Simulation summary

When RuB2 [Pmmn] (+1% biaxial strain in the (010) plane) is calculated with MGGAC, the electronic density of states near the Fermi level (within about 0.2 eV) is 0.189 states/eV per atom. We ran DFT (r2SCAN) on ordered Rb₀.₅K₀.₅AgSe [No. 99] (remark: doubtful) and found that its ε_∞ (isotropic average) is 5.474 and its polarization-averaged long-wavelength refractive index is 2.340. We ran vdW-DF-cx on Cs2LiAlCl6 [Fm-3m] (+1.5% biaxial strain in the (111) plane) (remark: without LO-TO splitting) and found that its highest-frequency Γ mode without LO–TO splitting is 345 cm^-1. We ran r²SCAN+SOC on the Fe-Pd-Pt compound FePdPt₂ [No. 123] and found that its net spin moment is 1.15 μB per atom. When Mg₂Mn₃STe₄ [No. 160] is calculated with hybrid DFT (HSE06) (remark: not the ground state), the theoretical band gap is 1.48 eV. When Ga₆InAs₅Sb₂ [No. 44] (biaxially strained by -2% in the (001) plane) is calculated with DFT (r2SCAN), the cell volume per atom is 24.6 Å³ per atom. When ordered NaAl₀.₅Ga₀.₅Te₂ [No. 121] is calculated with r²SCAN+D3(BJ)-ATM (remark: without LO-TO splitting), the highest-frequency Γ mode without LO–TO splitting is 322 cm^-1. When Cd2HgS2Te [Imm2] is calculated with Stillinger-Weber (force field), the bulk modulus K is 54 GPa. We ran DFT (PBEsol) on the Rh-Cd-In compound Rh₂CdIn₃ [No. 69] and found that its bulk modulus K is 109 GPa. When ordered InAs₀.₈₇₅Sb₀.₁₂₅ [No. 115] is calculated with DFT (PBEsol), the lowest q = 0 optical phonon frequency ν_opt (minus sign if imaginary) is 43.08 cm^-1, the mean phonon thermal conductivity κ_ph at a temperature of 300 K is 13.12 W m⁻¹ K⁻¹, the lattice contribution to the thermal conductivity normal to the c axis at 300 K is 12.95 W m⁻¹ K⁻¹, the c-axis κ_lat at 300 K is 13.45 W m⁻¹ K⁻¹ and the direction-averaged lattice contribution to the thermal conductivity at 300 K with every element isotopically pure is 13.14 W m⁻¹ K⁻¹. When ordered Sc₀.₇₅Ga₀.₂₅N [No. 139] (at a pressure of 10 GPa) is calculated with DFT (r2SCAN), the lowest q = 0 optical phonon frequency ν_opt (minus sign if imaginary) is 120.7 cm^-1. We ran HISS on In₅AlN₆ (indium aluminum nitride) [No. 156] and found that its cell volume per atom is 14.3 Å³ per atom.